Relaxed structures from a DFT study of the reaction CH3CH(CH3)OH* → CH3CH(CH2)OH* + H* on Mo(110) precovered with 10.7 F per nm²

They can include metastable forms and reference structures, such as a clean host or a free molecule. Learned potentials proposed many of the starting structures, and made any amorphous part.

A slab (F12Mo64), relaxed in rev-vdW-DF2 with the first 32 atoms held:
76
Lattice="10.9074 0 0 -3.6358 10.2836 0 0 0 25" pbc="T T F"
Mo 0 0 6
Mo 2.727 0 6
Mo 5.454 0 6
Mo 8.181 0 6
Mo -0.909 2.571 6
Mo 1.818 2.571 6
Mo 4.545 2.571 6
Mo 7.272 2.571 6
Mo -1.818 5.142 6
Mo 0.909 5.142 6
Mo 3.636 5.142 6
Mo 6.363 5.142 6
Mo -2.727 7.713 6
Mo 0 7.713 6
Mo 2.727 7.713 6
Mo 5.454 7.713 6
Mo 0.909 1.285 8.226
Mo 3.636 1.285 8.226
Mo 6.363 1.285 8.226
Mo 9.089 1.285 8.226
Mo 0 3.856 8.226
Mo 2.727 3.856 8.226
Mo 5.454 3.856 8.226
Mo 8.181 3.856 8.226
Mo -0.909 6.427 8.226
Mo 1.818 6.427 8.226
Mo 4.545 6.427 8.226
Mo 7.272 6.427 8.226
Mo -1.818 8.998 8.226
Mo 0.909 8.998 8.226
Mo 3.636 8.998 8.226
Mo 6.363 8.998 8.226
Mo 4.537 2.576 10.425
Mo -1.798 5.142 10.438
Mo 3.624 5.147 10.427
Mo 2.709 7.707 10.449
Mo 8.179 7.69 10.409
Mo -3.624 10.258 10.425
Mo 1.797 10.279 10.431
Mo 10.005 2.544 10.457
Mo 1.845 2.555 10.54
Mo 7.289 2.566 10.486
Mo 0.938 5.116 10.547
Mo 6.372 5.136 10.463
Mo 0.025 7.699 10.503
Mo 5.443 7.706 10.471
Mo -0.895 10.275 10.515
Mo 4.544 10.275 10.482
Mo 6.343 1.338 12.576
Mo -0.051 3.844 12.608
Mo 8.264 3.764 12.645
Mo 5.411 3.981 12.568
Mo 7.426 6.297 12.613
Mo -1.037 6.474 12.61
Mo 4.53 6.505 12.614
Mo 6.46 8.922 12.569
Mo -1.845 8.954 12.639
Mo 3.624 9.089 12.584
Mo 0.788 1.232 12.71
Mo 9.29 1.186 12.718
Mo 3.827 1.267 12.732
Mo 0.968 8.967 12.73
Mo 2.924 3.888 12.772
Mo 1.983 6.456 12.767
F 6.561 3.007 14.029
F 4.924 8.188 14.035
F 7.538 0.408 14.06
F 1.039 2.839 14.091
F -0.006 5.442 14.081
F 5.836 5.669 14.081
F 1.624 0.05 14.233
F 3.545 2.56 14.32
F 9.097 2.642 14.258
F 1.507 7.719 14.346
F 0.584 10.227 14.332
F 2.57 5.169 14.361
